Calculated properties

compound & symmetry & system & functional & remark & result \\
\hline
silicon (111) surface, initially bare with a (2×2) adatom and rest-atom structure, with 1.3 × 10¹⁴ Br atoms/cm² adsorbed & - & 1.53 nm² cell & r2SCAN+rVV10 & from a provisional projection & mean ICOHP for Br-Si pairs where the added Br binds to 1 Si -5.96 eV; ICOBI-derived mean bond order of Br–Si bonds formed by added Br having 1 Si in the first coordination shell 0.88 \\
Al$_3$YN$_4$ & Cm, monoclinic & Re-for-Y substitution, an ordered alloy & r2SCAN with HSE06 band edges & a charge may not be stable; the carriers may be the host's own & q$_{max}$ (stable charge states) 4 e \\
In-Ga-Zn oxide (amorphous, 1:1:2 metal atomic ratio) & - & In atom (bonded to 5 O and 1 H; to 5 O without the defect; 2.18 Å from the defect) at interstitial H (charge -1; as H on metal; nearest metals Ga at 1.7 Å, Zn at 2.2 Å, In at 2.2 Å, Zn at 2.8 Å and In at 3.1 Å) & HSE06 on r2SCAN geometries & such values missed their lab check, which had only other elements; a learned potential made the glass; usually not the lowest form at this charge & quadrupole coupling constant C_Q of ¹¹⁵In -187 MHz \\
clean AlN(000-1)-(2×2) surface with Al adatoms & - & reaction C3H8(g) → CH(CH3)2* + H* (dissociative adsorption; CH(CH3)2 goes to the Al adatom and H to the N rest atom) at an adatom and the nearest rest atom (bare Al and bare N), 1.00 nm² cell & r2SCAN+rVV10 & - & zero-point vibrational energy (ZPVE) correction to the barrier height, measured from the adsorbed state -0.19 eV; ZPE correction to the transition state energy, referenced to the separated reactants -0.15 eV; ΔZPE_ads before reaction 0.03 eV; change in zero-point energy from the separated reactants to the product 0.01 eV \\
α-cristobalite SiO2(101) with 4.9 single silanols per nm² & - & band of the rock of CH3 bonded to Si (mixed with the antisymmetric Si-C stretch of CH3 bonded to Si; motion of the slab's own bonds; the 3rd highest in wavenumber of 3 such; 2 modes per cell) at the reacting site before the step O-SiMe3* + SiH2Cl2 → O-SiH2Cl* + SiMe3Cl (earlier: SiMe3(NMe2) binds at O-H and loses NMe2 as HNMe2), 1.6 nm² cell & PBEsol & not checked against measurements; less sure, as it couples to atoms that were held & infrared intensity per cell for polarization perpendicular to the surface 0.1 km/mol \\
amorphous In-Ga-Zn oxide (In:Ga:Zn = 2:1:1) & - & In atom (with a share of the trapped electrons; neighbours O at 2.17, 2.21, 2.25 and 2.44 Å; nearest metal Ga at 3.18 Å; 4.09 Å from the defect) at interstitial H (charge -1; as a hydroxyl; nearest metals Ga at 2.2 Å, Zn at 2.3 Å, In at 2.4 Å, In at 3.0 Å and In at 3.0 Å) & r2SCAN & such values missed their lab check, which had only other elements; a learned potential made the glass; it may ionize in a larger cell; metals trap two of the electrons, and in HSE06 such forms are almost never as stable as charge +1 & quadrupole coupling constant C_Q of ¹¹⁵In -123 MHz; electric field gradient asymmetry parameter 0.41 \\
Ru(0001)-(1×1)-H with H in all fcc hollows & - & C atom (bonded to 2 F, and to 2 Ru of the surface) of intact adsorbed CF2, coverage 0.99 per nm² & r2SCAN ΔSCF on r2SCAN+rVV10 geometries & not checked against measurements; at best metastable, as a reacted form is lower; a bond of the surface opens & XPS chemical shift of C 1s vs. C bonded to 2 F in CF$_2$(g) (adsorbate-free surface work function added) -6.13 eV; C 1s binding-energy shift excluding final-state relaxation, with the pre-adsorption surface work function added (reference: C bonded to 2 F in gas-phase CF$_2$) -0.37 eV; final-state (FS) term of the C 1s CLS (ref. C bound to 2 F in CF$_2$ gas, adsorbate-free surface WF added) -5.76 eV \\
amorphous In-Ga-Zn oxide (In:Ga:Zn = 10:1:1) & - & O atom (bonded to 4 In; to 3 In without the defect; 3.78 Å from the defect) at interstitial H (charge +1; as a hydroxyl; nearest metals In at 2.6 Å, In at 2.6 Å, Zn at 2.7 Å, In at 2.8 Å and In at 3.3 Å) & HSE06 on r2SCAN geometries & such values missed their lab check; a learned potential made the glass & NQCC C_Q for ¹⁷O 2.45 MHz \\
aqueous HF-assisted peracetic acid oxidation of the Si-Si bond of SiH(OH)$_2$-SiH$_3$, a cluster model for silicon & - & 3 further explicit waters, etchant at 1 mol/L, its parts already together, multistep oxidation & PBE0-D3(BJ)/SMD//B3LYP-D4 & this method missed its lab check & relative Gibbs energy of the pre-reactive complex (25 °C, separated reactants as zero) 7.4 kJ mol⁻¹; Gibbs free energy of the first intermediate (adduct) relative to the separated reactants at 25 °C 56.1 kJ mol⁻¹; Gibbs free energy of the second intermediate (adduct) relative to the separated reactants at 25 °C 32.5 kJ mol⁻¹; Gibbs energy of the third transition state relative to the separated reactants (2 Si-O bonds form, Si-Si breaks and O-O breaks, 25 °C) 53.4 kJ/mol; ΔG of the product complex vs. separated reactants (25 °C) -517.7 kJ mol⁻¹ \\
a-Hf$_2$Si$_2$O$_5$N$_2$ & - & reaction Hf-O + HCl → Hf-Cl + H-O of one molecule with one Hf-O bond, lowest found in a search over such bonds & r2SCAN+rVV10 & barely checked against measurements; a learned potential made the glass; probably about 0.2 eV too low, to judge by coupled cluster on molecules; the search is unsure in glasses with a metal; the molecule may have easier ways to react; the attacked bond doesn't fully break & energy of the activated complex relative to the free gas and the bare glass 0.21 eV \\
amorphous InGaZnO$_4$ generated with a cooling rate of 3 K/ps & - & Zn atom (bonded to 4 O; to 5 O without the defect; 3.81 Å from the defect) at an O vacancy with one H 2.1 Å away (charge -1; as H on metal; the missing O was bonded to 2 In, 1 Ga and 1 Zn; the metals nearest to the vacant site are In at 1.3 Å, In at 2.1 Å, Ga at 2.3 Å, Zn at 2.7 Å and Ga at 3.4 Å) & LAK on r2SCAN geometries & such values missed their lab check; a learned potential made the glass; metals trap two of the electrons, and in HSE06 such forms are almost never as stable as charge +1 & ⁶⁷Zn quadrupole coupling constant (C_Q) -23.7 MHz \\
elementary step *IrO → *Ir + *O on Ir(100) & - & - & harmonic transition-state theory on optB88-vdW//rev-vdW-DF2 & the same calculation in rev-vdW-DF2 missed its lab check on barriers; a much lower path may exist & log10 k$_f$(200 °C) in s⁻¹ -4.5; log10 k$_f$(300 °C) in s⁻¹ -1.5; log10 k$_f$(400 °C) in s⁻¹ 0.6; 300 °C reverse rate constant per site at unit coverages, log10(k/s⁻¹) 6.1 \\
HfO$_2$ & Pca2$_1$, orthorhombic & defect pair of an Y-for-Hf substitution and a vacancy on the O sublattice, charge 0, spin 1/2, on the O site with 3 Hf at a mean 2.10 Å, about C1 symmetry, nucleus: O with 3 Hf at 2.07 to 2.16 Å and 1 Y at 3.01 Å, 4.76 Å from the atom with the most spin & DD-PBE0 on HSE06 geometries & the electron may be partly the host's own & a$_{iso}$(¹⁷O) -10.3 MHz; ¹⁷O anisotropic hfi parameter (A∥ − a)/2 -3.35 MHz; N↑ − N↓ in the atom's Voronoi cell 0.042 electrons \\
an O vacancy with added F near the interface of HfO2/SiO2 on Si(001) & - & 0.1 Å into the amorphous SiO2 from interface 1, the upper (001) face of Si against SiO2 & HSE06 & one site in one model; a metastable level; this method missed its lab check & thermodynamic charge-state transition energy (+1/0) from the top of the silicon valence band 0.95 eV; thermodynamic charge-state transition energy (0/-1) from the top of the silicon valence band 0.85 eV \\
B1 MgO & - & defect pair of a Ga-for-Mg substitution and a Ti-for-Mg substitution, charge -1, spin 1, about C2v symmetry, nucleus: Ti with 6 O at 2.16 to 2.28 Å, part of the defect and with the most spin & PBEsol on HSE06 geometries & transition-metal guests' couplings missed their lab check; the orbital term is left out, and may be large & A$_{dip}$(⁴⁷Ti) (A∥ = A$_{iso}$ + 2A_dip) -6.50 MHz \\
corundum (Al$_2$O$_3$) & - & defect pair of an Y-for-Al substitution and an O interstitial, charge +2, spin 1, about C1 symmetry, nucleus: Y with 8 O at 2.07 to 2.96 Å, part of the defect, 4.21 Å from the atom with the most spin & DD-PBE0 on HSE06 geometries & - & N↑ − N↓ in the atom's Voronoi cell 0.003 electrons \\